Computed values

| crystal | symmetry | case | theory | remark | result |
|---|---|---|---|---|---|
| Pd substituting for one Ni atom at a depth of 0.7 Å in Si-terminated NiSi2(111) | - | - | r2SCAN+rVV10 on rescaled rev-vdW-DF2 geometries | the same calculation in rev-vdW-DF2 missed its lab check on pure metals | substitution energy of Pd for Ni relative to solid Pd and ferromagnetic bulk Ni 0.58 eV; energy change on moving the impurity to this site from an equivalent site 3.8 Å below the surface -0.26 eV |
| bixbyite Sc2O3 | - | Mo_Sc center, lattice site of multiplicity 8 and Wyckoff letter a, bonded to 6 O, bond lengths averaging 2.12 Å | DD-RSH-CAM | a charge may not be stable | lowest thermodynamically stable charge state -3 e |
| amorphous phase of In-Ga-Zn-O with 5:1:3 cation stoichiometry | - | Zn atom (bonded to 3 O and 1 H; to 4 O without the defect; 1.78 Å from the defect) at an O vacancy with one H 3.8 Å away (charge -1; as H on metal; the missing O was bonded to 1 Ga and 2 Zn; the metals nearest to the vacant site are In at 1.6 Å, In at 1.8 Å, Zn at 1.9 Å, Zn at 3.5 Å and In at 3.6 Å) | DFT-r2SCAN | not checked against measurements; a learned potential made the glass; it may ionize in a larger cell; metals trap two of the electrons, and in HSE06 such forms are almost never as stable as charge +1; without the cell's charged background, about 0.2 eV higher per unit of positive charge; with the core hole its sign may differ | initial-state zinc 1s core-electron binding energy minus its mean value in the film without defects 0.60 eV; initial-state Zn 1s core-level binding energy shift relative to the same atom in the defect-free structure 0.75 eV |
| pyridine adsorbed on bare ZrN(100) | - | coverage 0.73 per nm², intact | r2SCAN+rVV10 | - | net Bader charge of the adsorbate -1.32 e; change in work function on adsorption (ΔΦ) 0.48 eV |
| gas-phase ligand exchange MoOCl4 + Al(N(CH3)2)3 → MoO(N(CH3)2)Cl3 + Al(N(CH3)2)2Cl | - | - | transition-state theory with Eckart tunneling on r2SCAN-D4//ωB97X-D3(BJ) (ωB97X-V for some structures) | not checked against measurements; in ωB97M-V at 300 °C it's limited by collisions, so only an upper bound; overstated, as the saddle lies below the reactants | log10 of the high-pressure-limit rate constant (cm³ molecule⁻¹ s⁻¹) at 100 °C -9.7; log10 of the high-pressure-limit rate constant (cm³ molecule⁻¹ s⁻¹) at 200 °C -9.6; log10 of the high-pressure-limit rate constant (cm³ molecule⁻¹ s⁻¹) at 300 °C -9.6; log10 of the high-pressure-limit rate constant (cm³ molecule⁻¹ s⁻¹) at 400 °C -9.7 |
| fluorinated wurtzite ZnO(10-10), with 11.9 F per nm² | - | Cl atom (bonded to 2 Zn of the surface) of reacted TaCl5 (split into Cl4Ta (on F, O and Zn) and Cl (on Zn)), coverage 0.75 per nm² | r2SCAN ΔSCF on r2SCAN+rVV10 geometries | its lab check passed, but had no case like this; the surface is metastable, as it has a lower form; other products may be lower | Cl 2p3/2 binding energy (referenced to the vacuum level of the adsorbate-free surface, calibrated to one measured line) 205.48 eV |
| gas-phase dissociation Co(tBu-dad)2⁺ → Co(tBu-dad) + tBu-dad⁺ | - | tBu-dad: 1,4-di-tert-butyl-1,4-diazabutadiene | ωB97M-V//ωB97X-D3(BJ) | not checked against measurements; spin-contaminated; a ground state's spin is unsure | ΔE of dissociation at 0 K 6.34 eV |
| 4H-SiC | P63mc | Al on Si's site next to Si on C's site, 4H polytype, charge 0, spin 1/2, on the quasi-cubic site of C and the quasi-cubic site of Si, about C3v symmetry, nucleus: Al with 3 C at 1.93 Å and 1 Si at 2.36 Å, part of the defect, 2.36 Å from the atom with the most spin | r2SCAN on HSE06 geometries | - | quadrupole coupling constant C_Q(²⁷Al) 18.2 MHz; atomic spin population (Voronoi partitioning) 0.115 electrons |
| amorphous In-Ga-Zn oxide (In:Ga:Zn = 1:4:1) | - | Ga atom (bonded to 5 O at 1.84 to 2.12 Å), defect-free, quenched sample 6 | LAK on r2SCAN geometries | such values missed their lab check; a learned potential made the glass; the sign means little, as η is near 1 | C_Q (e²qQ/h) of ⁷¹Ga 16.3 MHz |
| surface reaction CH3C(CH2)O_ads → CH2C(CH2)O_ads + H_ads on single-crystal Pt(111) | - | - | harmonic transition-state theory on optB88-vdW//rev-vdW-DF2 | the same calculation in rev-vdW-DF2 missed its lab check on barriers | base-10 logarithm of the forward reaction rate constant in s⁻¹ at 200 °C 4.5; base-10 logarithm of the forward reaction rate constant in s⁻¹ at 300 °C 5.9; base-10 logarithm of the forward reaction rate constant in s⁻¹ at 400 °C 6.8; 300 °C reverse rate constant per site at unit coverages, log10(k/s⁻¹) 4.8 |
| a-InGaZnO (In:Ga:Zn = 1:3:6) with one O atom replaced by F | - | Fermi level at the CB minimum, reservoirs ½F2 and ½O2 | DFT-HSE06 | a learned potential made the glass; not checked against measurements | site-to-site variation (standard deviation) of ΔH_f for the defect with charge +1 0.29 eV |
| oxygen interstitial defect in a-In-Ga-O, In/Ga = 1/1 | - | where the defect of charge 0 is a peroxide species, first O coordinated to Ga at 1.90 Å and In at 2.18 and 2.53 Å, second to In at 2.13 and 2.43 Å | HISS | a learned potential made the glass; not checked against measurements, and a related check on crystals missed; a single hole may be bound too weakly; one site in one model; a lower form of another sort isn't counted | trap depth E_c − E_t (0/−) 0.82 eV; trap depth E_c − E_t (−/2−) 2.12 eV; trap level E_t − E_v (0/−) 2.75 eV; trap level E_t − E_v (−/2−) 1.44 eV |
| Ru(0001) with 1.0 I per nm² on its terrace | - | etch step *Ru + *I → RuI(g) (the Ru is an adatom, and takes I from the terrace), 1.01 nm² cell | r2SCAN+rVV10 | not checked against measurements; the open-shell product is less sure | reaction energy with the separated products as the final state 6.03 eV; product desorption energy 5.59 eV |
| the gas-phase insertion Al(CH3CH(CH3)O)(CH3)2 + SiHCl → Al(CH3CH(CH3)O)(SiHClCH3)(CH3) | - | - | PW6B95-D3(BJ)//ωB97X-D3(BJ) | - | reaction enthalpy ΔH_r (298 K) -193.7 kJ/mol |
| cubic SrTiO3 | #221 | P_O center, under the most favourable growth conditions for the dopant, Δμ_P = -0.27 eV and Δμ_O = -4.2 eV relative to the elemental phases | r2SCAN with HSE06 band edges | an unsure finite-size correction; not checked against measurements | formation energy E_f of the defect with charge +7 for a Fermi level at the top of the valence band -14.11 eV; defect formation energy at mid-gap -2.45 eV |
| aqueous oxidation of the Si-H bond of Si(SiH3)2(OH)-H (a cluster model of silicon) by peracetic acid with HF | - | stepwise oxidation mechanism, with 3 additional explicit waters, etchant as a preformed complex at 1 M | ωB97M-V/SMD//B3LYP-D4 | this method missed its lab check | contribution of the gas-phase electronic energy to Δ‡G at T = 25 °C 51.6 kJ/mol; implicit solvation term in ΔG‡ (25 °C) 1.1 kJ/mol; zero-point energy contribution to the Gibbs free energy of activation at 25 °C -0.4 kJ/mol; thermal enthalpy component of the free energy barrier at 25 °C -1.6 kJ/mol; activation entropy term −TΔS‡ at 25 °C 57.0 kJ/mol |
| AlN(0001), with three F for every four top Al atoms | - | surface Al atom (bonded to 3 N; 2.0 Å below the adsorbate-free surface's top heavy atom) beside intact adsorbed HNMe2, coverage 1.00 per nm² | HSE06 ΔSCF on r2SCAN+rVV10 geometries | its lab check passed, but had no case like this; the slab has an unscreened polarization field; the slab's own field lowers the top's lines by roughly 0.55 eV against the substrate's; its calibration, in a metal, may not carry over; a bond of the surface opens | Al 2p3/2 binding energy (referenced to the vacuum level of the adsorbate-free surface, calibrated to one measured line) 80.76 eV |
| amorphous indium gallium oxide with an atomic In:Ga ratio of 1:5 | - | O atom (bonded to 2 In and 2 Ga; 2.94 Å from the defect) at interstitial H (charge -1; as a hydroxyl; nearest metals Ga at 2.3 Å, Ga at 2.7 Å, Ga at 2.7 Å, Ga at 2.7 Å and In at 2.8 Å) | DFT-r2SCAN | not checked against measurements; a learned potential made the glass; metals trap two of the electrons, and in HSE06 such forms are almost never as stable as charge +1; includes a lasting rearrangement of the glass; without the cell's charged background, about 0.2 eV higher per unit of positive charge; with the core hole its sign may differ | initial-state oxygen 1s core-electron binding energy minus its mean value in the film without defects 0.14 eV; initial-state O 1s core-level binding energy shift relative to the same atom in the defect-free structure -0.16 eV |
| Si | #227 | cleavage along a (111) plane doped with Ge at Si sites, Ge areal density 3.9 nm⁻², i.e. 1 per 2 in-plane primitive cells, uncharged cell, interlayer spacing 2.36 Å at the cut | DFT-r2SCAN | - | normal traction T_n at rigid opening δ = 0.25 Å 16.6 GPa; normal traction T_n at rigid opening δ = 0.45 Å 20.9 GPa; normal traction T_n at rigid opening δ = 0.6 Å 21.5 GPa; normal traction T_n at rigid opening δ = 0.65 Å 21.5 GPa; normal traction T_n at rigid opening δ = 0.9 Å 19.9 GPa; normal traction T_n at rigid opening δ = 1.4 Å 13.2 GPa |
| reactant complex of the gas-phase ligand exchange Pt(CH3)3Cp + AlCl3 → Pt(CH3)2CpCl + Al(CH3)Cl2 | - | singlet spin state | r2SCAN-D4//ωB97X-D3(BJ) | not checked against measurements | enthalpy change from the free reactants at 298 K -98.1 kJ/mol |
| subsurface interstitial O under the Al/Rh-terminated RhAl(110) surface | - | 1.3 O atoms/nm², most stable site up to 2.15 Å deep | rev-vdW-DF2 | - | largest shift in a host atom's position 0.79 Å; E_strain(host) 2.01 eV |
| surface reaction Si2H6* + Cl* ⟶ SiH3SiH2* + HCl* over Si-terminated CoSi2(111) with 9.0 nm⁻² of preadsorbed Cl | - | surface cell area 1.12 nm² | rev-vdW-DF2 | this method missed its lab check on clean surfaces' barriers; the barrier may be too high, as the path starts above the reactants' lowest state; the surface itself rearranges; the layer rearranges into a higher form than its reference, and a lower one may exist; may include a further rebuilding of the surface; it binds differently on the clean surface | transition-state energy relative to that on the clean surface, both referenced to the gas phase 2.42 eV |
| gaseous MnCp(C2H4)(CO)2 | - | name: dicarbonyl(cyclopentadienyl)(ethylene)manganese | binary-encounter-Bethe (BEB) theory on Hartree-Fock orbitals with an ωB97M-V threshold | not checked against measurements | Maxwellian electron-impact ionization rate coefficient at T_e = 2 eV 7.6e-16 m³/s; Maxwellian electron-impact ionization rate coefficient at T_e = 3 eV 5e-15 m³/s; Maxwellian electron-impact ionization rate coefficient at T_e = 5 eV 2.9e-14 m³/s; Maxwellian electron-impact ionization rate coefficient at T_e = 10 eV 1.5e-13 m³/s |
| amorphous phase of In-Ga-Zn-O with 3:1:1 cation stoichiometry | - | Zn atom (bonded to 4 O; 3.27 Å from the defect) at interstitial H (charge -1; as a hydroxyl; nearest metals Ga at 2.4 Å, Ga at 2.4 Å, In at 3.0 Å, In at 3.0 Å and Zn at 3.3 Å) | DFT-r2SCAN | such values missed their lab check; a learned potential made the glass; metals trap two of the electrons, and in HSE06 such forms are almost never as stable as charge +1; includes a lasting rearrangement of the glass | zinc-67 quadrupolar coupling C_Q -7.9 MHz; quadrupole asymmetry parameter η 0.63 |